Relaxed structures from a DFT study of Mn substituting for Si at the coincidence interface of tetragonal WSi2(110) with Si-terminated 3C-SiC(111)

They can include metastable forms and reference structures, such as a clean host or a free molecule. Learned potentials proposed many of the starting structures, and made any amorphous part.

A periodic cell (MnSi53W27, net moment 4.3 μB), relaxed in r2SCAN:
81
Lattice="9.6348 0 0 0 9.6348 0 4.8174 4.8174 11.7056" pbc="T T T"
Si 1.58 1.583 1.293
Si 4.815 1.601 1.294
Si 8.051 1.583 1.293
Si 1.597 4.819 1.294
Si 4.816 4.819 1.29
Si 8.034 4.819 1.294
Si 4.816 8.037 1.294
Si 1.58 8.054 1.293
Si 8.051 8.055 1.293
Si 3.21 3.213 2.608
Si 6.421 3.213 2.607
Si 9.633 3.18 2.614
Si 3.21 6.424 2.607
Si 6.422 6.425 2.608
Si 9.634 6.457 2.614
Si 3.177 9.635 2.614
Si 6.454 9.637 2.614
Mn 9.633 9.636 2.587
W 1.641 1.644 3.934
W 4.815 1.605 3.902
W 7.989 1.645 3.935
W 4.816 4.819 3.902
W 8.029 4.82 3.902
W 11.237 4.818 3.902
W 1.642 7.992 3.935
W 4.817 8.032 3.902
W 7.99 7.993 3.934
Si 9.633 9.637 5.139
Si 3.214 3.217 5.197
Si 6.418 3.217 5.197
Si 9.633 3.217 5.2
Si 3.213 6.421 5.197
Si 6.417 6.421 5.197
Si 9.633 6.421 5.2
Si 3.214 9.636 5.2
Si 6.417 9.636 5.2
Si 4.816 4.819 6.518
Si 8.027 4.818 6.517
Si 11.239 4.819 6.516
Si 4.816 8.03 6.516
Si 8.029 8.032 6.513
Si 11.237 8.032 6.513
Si 4.816 11.242 6.517
Si 8.029 11.24 6.513
Si 11.238 11.24 6.513
W 6.422 3.213 7.805
W 9.633 3.214 7.809
W 12.844 3.213 7.805
W 6.422 6.425 7.805
W 9.633 6.424 7.809
W 12.844 6.425 7.805
W 6.421 9.636 7.809
W 9.633 9.636 7.794
W 12.845 9.636 7.809
Si 4.816 4.819 9.089
Si 8.027 4.819 9.095
Si 11.239 4.819 9.095
Si 4.815 8.03 9.095
Si 8.028 8.031 9.093
Si 11.238 8.031 9.093
Si 4.815 11.242 9.095
Si 8.027 11.242 9.093
Si 11.238 11.242 9.093
Si 6.425 6.428 10.413
Si 9.633 6.425 10.417
Si 12.841 6.428 10.413
Si 6.422 9.636 10.417
Si 9.633 9.636 10.415
Si 12.844 9.636 10.417
Si 6.425 12.844 10.414
Si 9.633 12.847 10.417
Si 12.841 12.844 10.413
W 4.816 4.819 11.643
W 8.037 4.819 11.699
W 11.229 4.819 11.699
W 4.816 8.04 11.699
W 8.028 8.031 11.704
W 11.238 8.031 11.704
W 4.816 11.232 11.699
W 8.028 11.241 11.704
W 11.238 11.241 11.704

A periodic cell (C36MnSi83W24, net moment 2.3 μB), relaxed in r2SCAN with the first 30 atoms held:
144
Lattice="9.0288 0 0 4.4595 7.8506 0 -0.4558 -0.2653 24.1476" pbc="T T T"
Si -0.055 -0.036 20.827
Si 7.448 2.585 20.827
Si 1.467 2.605 20.884
Si 4.468 2.589 20.877
Si 2.936 5.221 20.877
Si 5.922 5.197 20.877
Si 2.953 -0.04 21.004
Si 5.972 -0.029 20.993
Si 8.93 5.203 21.004
C 8.975 1.719 21.373
C 4.418 4.322 21.438
C 2.96 1.753 21.627
C 5.986 1.76 21.574
C 7.391 4.273 21.568
C 10.493 4.323 21.627
C 5.844 6.931 21.568
C 8.92 6.942 21.581
C 11.993 6.951 21.574
Si 8.912 1.683 23.246
Si 4.374 4.296 23.319
Si 4.36 1.635 23.593
W 6.633 2.965 23.634
Si 11.082 5.598 23.593
W 4.332 6.918 23.634
Si 2.108 0.339 23.692
Si 6.671 0.378 23.738
W 2.113 2.98 23.669
Si 8.842 4.28 23.692
Si 6.616 5.601 23.697
W 8.863 6.909 23.809
Si 1.435 -0.019 1.745
Si 1.456 2.598 1.694
Si 5.96 2.61 1.725
Si 3.68 3.892 1.69
Si 8.199 3.872 1.745
Si 3.691 6.509 1.724
W 3.713 1.281 1.801
W 8.229 1.285 1.808
W 5.936 5.205 1.785
W 10.454 5.21 1.801
Si 8.186 6.515 1.81
Si 10.443 7.829 1.809
Si 2.594 0.635 4.025
Si 7.119 0.639 4.029
Si 4.831 1.935 4.026
Si 9.349 1.937 4.034
W 2.57 3.246 4.036
W 7.084 3.247 4.038
Si 4.821 4.556 4.018
Si 9.34 4.557 4.025
Si 7.053 5.856 4.023
Si 11.576 5.859 4.026
W 4.8 7.171 4.038
W 9.316 7.172 4.062
Si 1.467 -0.026 6.302
Si 5.98 -0.024 6.322
W 3.718 1.283 6.295
W 8.234 1.287 6.293
Si 1.454 2.597 6.304
Si 5.969 2.595 6.297
Si 3.682 3.893 6.296
Si 8.209 3.903 6.302
W 5.944 5.21 6.279
W 10.459 5.214 6.295
Si 3.683 6.523 6.297
Si 8.202 6.524 6.318
W 2.568 3.245 8.544
W 7.092 3.238 8.517
Si 4.813 4.551 8.523
W 4.797 7.182 8.517
Si 2.61 0.633 8.601
Si 7.119 0.639 8.626
Si 4.838 1.944 8.591
Si 9.358 1.942 8.624
Si 9.346 4.571 8.601
Si 7.1 5.882 8.573
Si 11.587 5.861 8.591
W 9.332 7.182 8.572
W 5.941 5.208 10.647
Si 1.489 -0.031 10.768
W 3.727 1.336 10.811
W 8.225 1.283 10.802
Si 5.978 2.639 10.822
Si 3.696 3.901 10.807
Si 8.215 3.925 10.768
W 10.51 5.195 10.811
Si 3.726 6.509 10.822
Si 5.976 -0.027 10.997
Si 1.457 2.598 11.068
Mn 8.211 6.529 11.109
Si 5.941 5.209 13.18
Si -0.082 0.02 13.274
Si 2.997 0.037 13.32
Si 4.4 2.512 13.252
Si 7.484 2.535 13.274
Si 2.835 5.201 13.252
Si 9.018 5.203 13.321
Si 5.98 -0.024 13.357
Si 1.448 2.594 13.446
C 4.406 4.315 13.829
C 7.464 4.318 13.885
C 5.919 6.972 13.884
C 5.949 1.721 13.953
C 8.972 1.718 14.037
C 11.941 6.938 13.953
C 8.935 6.952 13.979
C 2.94 1.722 14.073
C 10.456 4.322 14.072
Si 5.95 1.715 15.84
Si 4.422 4.325 15.763
Si 7.453 4.327 15.806
Si 11.937 6.942 15.84
Si 5.921 6.959 15.806
Si 2.951 1.716 15.919
Si 8.967 1.715 15.902
Si 10.456 4.334 15.919
Si 8.927 6.946 15.871
C 5.932 3.467 16.435
C 4.423 6.061 16.435
C 1.448 0.831 16.516
C 4.463 0.831 16.525
C 7.451 0.832 16.485
C 2.951 3.468 16.507
C 8.944 3.464 16.516
C 7.423 6.071 16.478
C 10.433 6.086 16.525
Si 5.939 3.462 18.331
Si 4.422 6.069 18.331
Si 1.451 0.837 18.388
Si 4.459 0.824 18.415
Si 7.453 0.834 18.363
Si 2.948 3.467 18.373
Si 8.951 3.464 18.388
Si 7.432 6.076 18.392
Si 10.426 6.086 18.415
C -0.061 -0.043 18.961
C 1.451 2.595 19.004
C 4.449 2.575 19.002
C 7.439 2.584 18.961
C 2.914 5.212 19.002
C 5.927 5.2 18.99
C 2.942 -0.032 19.074
C 5.973 -0.028 19.078
C 8.932 5.189 19.074

A periodic cell (C36MnSi83W24, net moment 1.5 μB), relaxed in r2SCAN with the first 30 atoms held:
144
Lattice="9.0288 0 0 4.4595 7.8506 0 -0.4558 -0.2653 24.1476" pbc="T T T"
Si -0.055 -0.036 20.827
Si 7.448 2.585 20.827
Si 1.467 2.605 20.884
Si 4.468 2.589 20.877
Si 2.936 5.221 20.877
Si 5.922 5.197 20.877
Si 2.953 -0.04 21.004
Si 5.972 -0.029 20.993
Si 8.93 5.203 21.004
C 8.975 1.719 21.373
C 4.418 4.322 21.438
C 2.96 1.753 21.627
C 5.986 1.76 21.574
C 7.391 4.273 21.568
C 10.493 4.323 21.627
C 5.844 6.931 21.568
C 8.92 6.942 21.581
C 11.993 6.951 21.574
Si 8.912 1.683 23.246
Si 4.374 4.296 23.319
Si 4.36 1.635 23.593
W 6.633 2.965 23.634
Si 11.082 5.598 23.593
W 4.332 6.918 23.634
Si 2.108 0.339 23.692
Si 6.671 0.378 23.738
W 2.113 2.98 23.669
Si 8.842 4.28 23.692
Si 6.616 5.601 23.697
W 8.863 6.909 23.809
Si 5.957 2.608 1.723
Si 10.481 2.596 1.692
Si 3.678 3.89 1.689
Si 8.196 3.87 1.744
Si 3.688 6.507 1.723
Si 5.892 7.83 1.743
W 3.71 1.278 1.8
W 8.225 1.282 1.808
W 5.934 5.204 1.783
W 10.45 5.209 1.8
Si 8.182 6.513 1.809
Si 10.44 7.827 1.809
Si 2.589 0.632 4.023
Si 7.112 0.635 4.028
Si 4.824 1.931 4.026
Si 9.341 1.932 4.029
W 2.564 3.242 4.028
W 7.077 3.243 4.036
Si 4.815 4.553 4.011
Si 9.335 4.553 4.023
Si 7.048 5.852 4.02
Si 11.569 5.855 4.026
W 4.794 7.166 4.036
W 9.31 7.169 4.059
Si 1.453 -0.029 6.297
Si 5.969 -0.031 6.325
W 3.709 1.277 6.292
W 8.22 1.279 6.29
Si 1.441 2.589 6.293
Si 5.959 2.589 6.296
Si 3.677 3.89 6.286
Si 8.199 3.892 6.298
W 5.939 5.207 6.274
W 10.45 5.209 6.292
Si 3.673 6.517 6.295
Si 8.198 6.521 6.308
W 2.563 3.242 8.498
W 7.073 3.238 8.522
Si 4.793 4.54 8.518
Si 7.075 5.868 8.54
W 4.787 7.165 8.522
Si 2.579 0.649 8.59
Si 7.116 0.637 8.624
Si 4.824 1.924 8.607
Si 9.354 1.939 8.623
Si 9.345 4.536 8.59
Si 11.562 5.859 8.607
W 9.319 7.174 8.593
W 5.935 5.205 10.636
Si 1.458 -0.036 10.776
W 8.244 1.294 10.814
Si 3.656 3.878 10.765
Si 8.195 3.901 10.776
W 3.692 1.304 10.85
Si 5.958 2.642 10.851
W 10.464 5.181 10.85
Si 3.718 6.491 10.851
Si 8.149 6.493 10.862
Si 5.975 -0.027 11.021
Mn 1.443 2.59 11.031
Si 5.942 5.209 13.164
Si -0.078 0.027 13.286
Si 3.033 0.046 13.308
Si 4.404 2.509 13.274
Si 7.492 2.535 13.285
Si 2.835 5.205 13.275
Si 9.044 5.23 13.308
Si 5.979 -0.024 13.37
Si 1.451 2.596 13.423
C 4.411 4.318 13.826
C 7.479 4.333 13.854
C 5.939 6.978 13.854
C 5.958 1.725 13.961
C 8.976 1.72 14.047
C 11.949 6.945 13.962
C 8.946 6.957 14
C 2.946 1.722 14.086
C 10.459 4.326 14.086
Si 5.958 1.719 15.847
Si 4.428 4.328 15.762
Si 7.465 4.337 15.794
Si 11.944 6.947 15.848
Si 5.936 6.965 15.794
Si 2.958 1.719 15.925
Si 8.973 1.718 15.907
Si 10.462 4.338 15.926
Si 8.94 6.954 15.874
C 5.944 3.475 16.429
C 4.435 6.067 16.429
C 1.454 0.833 16.517
C 4.471 0.837 16.533
C 7.457 0.836 16.492
C 2.958 3.473 16.511
C 8.949 3.468 16.517
C 7.433 6.077 16.474
C 10.442 6.09 16.533
Si 5.945 3.466 18.328
Si 4.428 6.072 18.328
Si 1.455 0.838 18.388
Si 4.464 0.828 18.418
Si 7.457 0.836 18.367
Si 2.954 3.47 18.375
Si 8.954 3.467 18.388
Si 7.436 6.079 18.39
Si 10.431 6.088 18.419
C -0.057 -0.042 18.962
C 1.455 2.598 19.004
C 4.454 2.578 19.003
C 7.442 2.586 18.962
C 2.92 5.214 19.003
C 5.931 5.203 18.989
C 2.946 -0.03 19.074
C 5.977 -0.026 19.082
C 8.936 5.192 19.074

A periodic cell (C36MnSi83W24, net moment 2.2 μB), relaxed in r2SCAN with the first 30 atoms held:
144
Lattice="9.0288 0 0 4.4595 7.8506 0 -0.4558 -0.2653 24.1476" pbc="T T T"
Si -0.055 -0.036 20.827
Si 7.448 2.585 20.827
Si 1.467 2.605 20.884
Si 4.468 2.589 20.877
Si 2.936 5.221 20.877
Si 5.922 5.197 20.877
Si 2.953 -0.04 21.004
Si 5.972 -0.029 20.993
Si 8.93 5.203 21.004
C 8.975 1.719 21.373
C 4.418 4.322 21.438
C 2.96 1.753 21.627
C 5.986 1.76 21.574
C 7.391 4.273 21.568
C 10.493 4.323 21.627
C 5.844 6.931 21.568
C 8.92 6.942 21.581
C 11.993 6.951 21.574
Si 8.912 1.683 23.246
Si 4.374 4.296 23.319
Si 4.36 1.635 23.593
W 6.633 2.965 23.634
Si 11.082 5.598 23.593
W 4.332 6.918 23.634
Si 2.108 0.339 23.692
Si 6.671 0.378 23.738
W 2.113 2.98 23.669
Si 8.842 4.28 23.692
Si 6.616 5.601 23.697
W 8.863 6.909 23.809
Si 1.455 2.589 1.694
Si 5.96 2.601 1.726
Si 3.679 3.883 1.692
Si 8.199 3.863 1.746
Si 3.691 6.5 1.726
Si 5.894 7.822 1.746
W 3.712 1.272 1.803
W 8.228 1.275 1.811
W 5.936 5.196 1.786
W 10.453 5.202 1.802
Si 8.185 6.506 1.81
Si 10.443 7.82 1.81
Si 2.593 0.619 4.028
Si 7.12 0.623 4.029
Si 4.828 1.918 4.032
Si 9.348 1.919 4.038
W 2.568 3.23 4.038
W 7.082 3.23 4.042
Si 4.819 4.54 4.016
Si 9.34 4.541 4.026
Si 7.051 5.839 4.022
Si 11.575 5.843 4.029
W 4.799 7.154 4.042
W 9.315 7.155 4.063
Si 1.462 -0.045 6.31
Si 5.978 -0.046 6.315
W 3.712 1.264 6.304
W 8.231 1.259 6.299
Si 1.452 2.569 6.314
Si 5.968 2.571 6.299
Si 3.68 3.868 6.294
Si 8.207 3.873 6.3
W 5.94 5.186 6.282
W 10.458 5.185 6.301
Si 3.683 6.5 6.307
Si 8.2 6.505 6.311
W 7.086 3.214 8.522
Si 4.803 4.511 8.522
Si 7.073 5.858 8.54
W 4.808 7.142 8.538
Si 2.58 0.601 8.645
Si 7.119 0.613 8.624
Si 4.83 1.903 8.594
Si 9.361 1.889 8.644
W 2.555 3.22 8.57
Si 9.34 4.525 8.587
Si 11.573 5.837 8.598
W 9.337 7.146 8.565
W 5.953 5.15 10.634
W 3.734 1.27 10.827
W 8.198 1.28 10.803
Si 5.968 2.595 10.828
Si 3.697 3.865 10.801
Si 8.189 3.873 10.796
W 10.469 5.18 10.85
Si 3.736 6.492 10.797
Si 8.174 6.453 10.772
Si 5.982 -0.043 11.016
Si 1.428 2.553 11.03
Mn 1.485 -0.08 11.167
Si 5.948 5.199 13.161
Si -0.103 0.05 13.284
Si 3.028 0.065 13.303
Si 4.409 2.528 13.255
Si 7.493 2.546 13.255
Si 2.832 5.22 13.262
Si 9.05 5.235 13.287
Si 5.975 -0.008 13.356
Si 1.453 2.627 13.469
C 4.409 4.332 13.825
C 5.928 6.982 13.833
C 5.958 1.74 13.948
C 7.485 4.34 13.852
C 8.977 1.743 14.041
C 8.936 6.967 13.98
C 11.939 6.957 13.961
C 2.946 1.744 14.07
C 10.462 4.347 14.096
Si 5.957 1.732 15.836
Si 4.428 4.339 15.76
Si 7.466 4.345 15.789
Si 5.931 6.973 15.791
Si 11.938 6.958 15.843
Si 2.959 1.734 15.919
Si 8.972 1.735 15.905
Si 10.462 4.353 15.932
Si 8.935 6.963 15.861
C 5.943 3.485 16.425
C 4.431 6.078 16.424
C 1.455 0.843 16.506
C 4.47 0.847 16.521
C 7.456 0.848 16.484
C 2.959 3.484 16.511
C 8.949 3.481 16.519
C 7.429 6.087 16.465
C 10.437 6.104 16.531
Si 5.944 3.472 18.326
Si 4.427 6.079 18.327
Si 1.455 0.844 18.384
Si 4.464 0.834 18.413
Si 7.457 0.843 18.364
Si 2.954 3.475 18.376
Si 8.953 3.473 18.389
Si 7.435 6.085 18.387
Si 10.429 6.096 18.417
C -0.057 -0.036 18.958
C 1.454 2.602 19.001
C 4.454 2.583 19
C 7.441 2.592 18.961
C 2.918 5.22 19
C 5.93 5.208 18.986
C 2.946 -0.024 19.07
C 5.976 -0.019 19.078
C 8.934 5.198 19.072

A periodic cell (C36MnSi83W24, net moment 2.4 μB), relaxed in r2SCAN with the first 30 atoms held:
144
Lattice="9.0288 0 0 4.4595 7.8506 0 -0.4558 -0.2653 24.1476" pbc="T T T"
Si -0.055 -0.036 20.827
Si 7.448 2.585 20.827
Si 1.467 2.605 20.884
Si 4.468 2.589 20.877
Si 2.936 5.221 20.877
Si 5.922 5.197 20.877
Si 2.953 -0.04 21.004
Si 5.972 -0.029 20.993
Si 8.93 5.203 21.004
C 8.975 1.719 21.373
C 4.418 4.322 21.438
C 2.96 1.753 21.627
C 5.986 1.76 21.574
C 7.391 4.273 21.568
C 10.493 4.323 21.627
C 5.844 6.931 21.568
C 8.92 6.942 21.581
C 11.993 6.951 21.574
Si 8.912 1.683 23.246
Si 4.374 4.296 23.319
Si 4.36 1.635 23.593
W 6.633 2.965 23.634
Si 11.082 5.598 23.593
W 4.332 6.918 23.634
Si 2.108 0.339 23.692
Si 6.671 0.378 23.738
W 2.113 2.98 23.669
Si 8.842 4.28 23.692
Si 6.616 5.601 23.697
W 8.863 6.909 23.809
Si 1.434 -0.02 1.745
Si 1.455 2.597 1.695
Si 5.959 2.609 1.725
Si 3.679 3.891 1.691
Si 8.198 3.872 1.746
Si 3.69 6.508 1.725
W 3.711 1.28 1.801
W 8.227 1.284 1.809
W 5.935 5.205 1.786
W 10.453 5.209 1.801
Si 8.184 6.514 1.81
Si 10.442 7.828 1.809
Si 2.592 0.635 4.025
Si 7.117 0.638 4.028
Si 4.828 1.935 4.028
Si 9.348 1.936 4.038
W 2.568 3.245 4.037
W 7.081 3.245 4.038
Si 4.816 4.554 4.019
Si 9.339 4.555 4.025
Si 7.048 5.853 4.024
Si 11.574 5.857 4.028
W 4.797 7.169 4.038
W 9.314 7.171 4.06
Si 1.459 -0.026 6.298
Si 5.978 -0.025 6.317
W 3.709 1.289 6.296
W 8.227 1.284 6.292
Si 1.452 2.595 6.317
Si 5.961 2.595 6.304
Si 3.682 3.893 6.312
Si 8.205 3.896 6.298
W 5.939 5.207 6.28
W 10.459 5.203 6.296
Si 3.679 6.516 6.304
Si 8.202 6.524 6.303
W 7.091 3.237 8.518
Si 7.082 5.872 8.522
W 4.795 7.181 8.517
W 9.322 7.176 8.547
Si 2.595 0.634 8.59
Si 7.108 0.632 8.629
Si 4.818 1.938 8.608
Si 9.351 1.938 8.626
W 2.557 3.239 8.569
Si 4.783 4.534 8.583
Si 9.339 4.558 8.59
Si 11.571 5.847 8.609
W 5.976 5.229 10.634
Si 1.466 -0.04 10.789
W 3.713 1.247 10.828
W 8.224 1.282 10.812
Si 5.959 2.63 10.784
Si 8.196 3.91 10.789
W 10.426 5.228 10.828
Si 3.708 6.497 10.785
Si 8.179 6.511 10.831
Si 5.979 -0.025 11.007
Si 1.487 2.616 11.059
Mn 3.729 3.921 11.163
Si 5.957 5.218 13.162
Si -0.076 0.032 13.267
Si 3.034 0.046 13.284
Si 4.405 2.492 13.289
Si 7.497 2.533 13.267
Si 2.82 5.215 13.289
Si 9.045 5.23 13.284
Si 5.975 -0.027 13.357
Si 1.447 2.593 13.456
C 4.415 4.32 13.813
C 7.481 4.33 13.851
C 5.937 6.982 13.851
C 5.963 1.723 13.954
C 8.973 1.718 14.049
C 11.95 6.949 13.954
C 8.943 6.955 13.99
C 2.939 1.718 14.086
C 10.452 4.322 14.086
Si 5.957 1.717 15.842
Si 4.426 4.327 15.766
Si 7.465 4.336 15.789
Si 11.942 6.947 15.842
Si 5.935 6.965 15.789
Si 2.954 1.715 15.925
Si 8.97 1.717 15.908
Si 10.457 4.337 15.925
Si 8.937 6.952 15.865
C 5.942 3.474 16.424
C 4.433 6.066 16.424
C 1.451 0.831 16.517
C 4.47 0.835 16.528
C 7.454 0.834 16.489
C 2.957 3.472 16.508
C 8.946 3.467 16.517
C 7.431 6.076 16.471
C 10.44 6.089 16.528
Si 5.943 3.466 18.327
Si 4.427 6.071 18.327
Si 1.454 0.837 18.388
Si 4.463 0.827 18.416
Si 7.455 0.834 18.366
Si 2.953 3.469 18.375
Si 8.953 3.466 18.388
Si 7.436 6.078 18.388
Si 10.43 6.088 18.416
C -0.059 -0.043 18.961
C 1.454 2.597 19.002
C 4.453 2.578 19.001
C 7.441 2.585 18.961
C 2.918 5.214 19.001
C 5.93 5.202 18.988
C 2.945 -0.03 19.073
C 5.975 -0.027 19.08
C 8.935 5.191 19.073

A periodic cell (C36MnSi83W24, net moment 2.6 μB), relaxed in r2SCAN with the first 30 atoms held:
144
Lattice="9.0288 0 0 4.4595 7.8506 0 -0.4558 -0.2653 24.1476" pbc="T T T"
Si -0.055 -0.036 20.827
Si 7.448 2.585 20.827
Si 1.467 2.605 20.884
Si 4.468 2.589 20.877
Si 2.936 5.221 20.877
Si 5.922 5.197 20.877
Si 2.953 -0.04 21.004
Si 5.972 -0.029 20.993
Si 8.93 5.203 21.004
C 8.975 1.719 21.373
C 4.418 4.322 21.438
C 2.96 1.753 21.627
C 5.986 1.76 21.574
C 7.391 4.273 21.568
C 10.493 4.323 21.627
C 5.844 6.931 21.568
C 8.92 6.942 21.581
C 11.993 6.951 21.574
Si 8.912 1.683 23.246
Si 4.374 4.296 23.319
Si 4.36 1.635 23.593
W 6.633 2.965 23.634
Si 11.082 5.598 23.593
W 4.332 6.918 23.634
Si 2.108 0.339 23.692
Si 6.671 0.378 23.738
W 2.113 2.98 23.669
Si 8.842 4.28 23.692
Si 6.616 5.601 23.697
W 8.863 6.909 23.809
Si 5.954 2.605 1.724
Si 10.478 2.593 1.692
Si 3.674 3.888 1.69
Si 8.193 3.867 1.745
Si 3.685 6.504 1.724
Si 5.888 7.827 1.745
W 3.706 1.276 1.801
W 8.221 1.279 1.809
W 5.929 5.2 1.783
W 10.447 5.205 1.801
Si 8.18 6.51 1.809
Si 10.437 7.824 1.808
Si 2.582 0.626 4.024
Si 7.107 0.63 4.027
Si 4.819 1.927 4.026
Si 9.336 1.926 4.035
W 2.557 3.236 4.032
W 7.071 3.238 4.037
Si 4.806 4.547 4.013
Si 9.329 4.548 4.025
Si 7.039 5.845 4.019
Si 11.563 5.851 4.027
W 4.787 7.16 4.037
W 9.303 7.164 4.059
Si 1.444 -0.039 6.302
Si 5.965 -0.037 6.321
W 3.696 1.277 6.293
W 8.214 1.27 6.292
Si 1.435 2.584 6.3
Si 5.95 2.581 6.297
Si 3.664 3.885 6.297
Si 8.189 3.884 6.298
W 5.924 5.198 6.274
W 10.443 5.196 6.294
Si 3.66 6.509 6.304
Si 8.186 6.512 6.301
W 7.067 3.231 8.514
Si 4.774 4.545 8.531
Si 7.069 5.854 8.53
W 4.781 7.151 8.521
W 9.299 7.169 8.547
Si 2.574 0.622 8.588
Si 7.101 0.604 8.643
Si 4.817 1.917 8.598
Si 9.325 1.924 8.613
W 2.54 3.214 8.551
Si 9.326 4.542 8.584
Si 11.56 5.862 8.636
W 5.941 5.186 10.637
Si 1.413 -0.067 10.776
W 3.699 1.262 10.825
W 8.199 1.307 10.794
Si 5.953 2.615 10.823
Si 3.691 3.877 10.76
Si 8.174 3.9 10.8
W 10.404 5.191 10.812
Si 8.154 6.495 10.822
Si 5.968 -0.023 11.018
Si 1.426 2.578 11.066
Mn 3.643 6.49 11.099
Si 5.963 5.218 13.172
Si -0.048 0.04 13.296
Si 3.036 0.057 13.286
Si 4.415 2.531 13.271
Si 7.504 2.544 13.257
Si 2.892 5.223 13.313
Si 9.046 5.243 13.279
Si 5.979 -0.007 13.377
Si 1.459 2.613 13.438
C 4.442 4.326 13.862
C 7.496 4.338 13.854
C 5.958 6.985 13.875
C 5.968 1.742 13.957
C 8.988 1.736 14.041
C 8.948 6.966 13.992
C 11.959 6.969 13.969
C 2.95 1.74 14.069
C 10.478 4.349 14.055
Si 5.967 1.73 15.843
Si 4.449 4.335 15.78
Si 7.478 4.344 15.792
Si 5.951 6.97 15.801
Si 2.965 1.729 15.915
Si 8.984 1.727 15.903
Si 10.476 4.352 15.912
Si 8.946 6.961 15.866
Si 11.956 6.958 15.858
C 5.96 3.481 16.438
C 4.446 6.076 16.437
C 1.464 0.841 16.514
C 4.478 0.845 16.524
C 7.467 0.848 16.491
C 2.968 3.482 16.508
C 8.966 3.478 16.509
C 7.445 6.081 16.479
C 10.451 6.098 16.529
Si 5.954 3.47 18.332
Si 4.435 6.077 18.333
Si 1.462 0.844 18.387
Si 4.469 0.833 18.413
Si 7.463 0.842 18.367
Si 2.958 3.474 18.374
Si 8.963 3.472 18.384
Si 7.444 6.082 18.392
Si 10.437 6.092 18.417
C -0.051 -0.037 18.962
C 1.461 2.602 19.003
C 4.459 2.582 19.001
C 7.451 2.591 18.962
C 2.924 5.218 19.003
C 5.938 5.207 18.992
C 2.952 -0.026 19.073
C 5.982 -0.021 19.078
C 8.942 5.195 19.074

A periodic cell (C36MnSi83W24, net moment 1.6 μB), relaxed in r2SCAN with the first 30 atoms held:
144
Lattice="9.0288 0 0 4.4595 7.8506 0 -0.4558 -0.2653 24.1476" pbc="T T T"
Si -0.055 -0.036 20.827
Si 7.448 2.585 20.827
Si 1.467 2.605 20.884
Si 4.468 2.589 20.877
Si 2.936 5.221 20.877
Si 5.922 5.197 20.877
Si 2.953 -0.04 21.004
Si 5.972 -0.029 20.993
Si 8.93 5.203 21.004
C 8.975 1.719 21.373
C 4.418 4.322 21.438
C 2.96 1.753 21.627
C 5.986 1.76 21.574
C 7.391 4.273 21.568
C 10.493 4.323 21.627
C 5.844 6.931 21.568
C 8.92 6.942 21.581
C 11.993 6.951 21.574
Si 8.912 1.683 23.246
Si 4.374 4.296 23.319
Si 4.36 1.635 23.593
W 6.633 2.965 23.634
Si 11.082 5.598 23.593
W 4.332 6.918 23.634
Si 2.108 0.339 23.692
Si 6.671 0.378 23.738
W 2.113 2.98 23.669
Si 8.842 4.28 23.692
Si 6.616 5.601 23.697
W 8.863 6.909 23.809
Si 1.453 2.596 1.692
Si 5.957 2.608 1.721
Si 3.677 3.89 1.688
Si 8.196 3.87 1.743
Si 3.687 6.507 1.721
Si 5.891 7.83 1.742
W 3.709 1.279 1.798
W 8.226 1.283 1.806
W 5.931 5.202 1.781
W 10.451 5.208 1.798
Si 8.181 6.512 1.807
Si 10.44 7.827 1.805
Si 2.588 0.632 4.021
Si 7.115 0.637 4.019
Si 4.824 1.932 4.023
Si 9.344 1.934 4.031
W 2.563 3.242 4.03
W 7.077 3.244 4.034
Si 4.811 4.551 4.012
Si 9.334 4.553 4.021
Si 7.043 5.85 4.014
Si 11.569 5.856 4.022
W 4.793 7.166 4.033
W 9.309 7.169 4.051
Si 1.454 -0.029 6.293
Si 5.976 -0.026 6.298
W 3.701 1.287 6.289
W 8.225 1.283 6.285
Si 1.447 2.593 6.312
Si 5.958 2.59 6.294
Si 3.671 3.887 6.297
Si 8.199 3.894 6.293
W 5.928 5.201 6.271
W 10.454 5.198 6.289
Si 3.672 6.517 6.294
Si 8.189 6.517 6.286
W 7.083 3.248 8.516
Si 4.793 4.54 8.534
Si 7.072 5.867 8.526
W 4.8 7.17 8.516
W 9.306 7.167 8.489
Si 2.587 0.635 8.594
Si 7.1 0.628 8.606
Si 4.837 1.91 8.594
Si 9.331 1.927 8.616
W 2.547 3.234 8.594
Si 9.336 4.551 8.595
Si 11.556 5.878 8.594
W 5.939 5.207 10.642
Si 1.465 -0.06 10.818
W 3.739 1.246 10.842
W 8.184 1.259 10.809
Si 5.965 2.621 10.799
Si 3.686 3.896 10.846
Si 8.177 3.919 10.818
W 10.436 5.252 10.842
Si 3.703 6.507 10.799
Si 8.197 6.522 10.777
Mn 5.983 -0.022 10.931
Si 1.445 2.592 11.097
Si 5.952 5.215 13.174
Si -0.07 0.027 13.292
Si 5.981 -0.023 13.297
Si 3.035 0.057 13.303
Si 4.404 2.521 13.289
Si 7.495 2.541 13.292
Si 2.845 5.199 13.289
Si 9.055 5.226 13.303
Si 1.454 2.597 13.462
C 4.423 4.325 13.847
C 7.487 4.336 13.865
C 5.945 6.983 13.865
C 5.96 1.726 13.955
C 11.951 6.945 13.955
C 8.946 6.958 13.989
C 2.946 1.73 14.091
C 8.979 1.722 14.05
C 10.466 4.323 14.091
Si 5.959 1.721 15.843
Si 4.436 4.332 15.775
Si 7.469 4.339 15.8
Si 11.946 6.947 15.843
Si 5.94 6.966 15.8
Si 2.961 1.722 15.93
Si 8.976 1.72 15.912
Si 10.467 4.339 15.93
Si 8.94 6.954 15.864
C 5.948 3.475 16.434
C 4.438 6.071 16.434
C 1.457 0.835 16.521
C 4.473 0.837 16.53
C 7.459 0.837 16.489
C 2.963 3.475 16.518
C 8.953 3.47 16.521
C 7.436 6.079 16.479
C 10.444 6.092 16.53
Si 5.947 3.466 18.331
Si 4.429 6.074 18.331
Si 1.457 0.839 18.39
Si 4.466 0.828 18.416
Si 7.458 0.836 18.366
Si 2.956 3.471 18.379
Si 8.956 3.468 18.39
Si 7.438 6.08 18.391
Si 10.432 6.09 18.416
C -0.056 -0.04 18.963
C 1.457 2.598 19.006
C 4.456 2.578 19.004
C 7.444 2.586 18.963
C 2.92 5.216 19.004
C 5.933 5.204 18.991
C 2.948 -0.029 19.076
C 5.978 -0.025 19.081
C 8.937 5.193 19.076
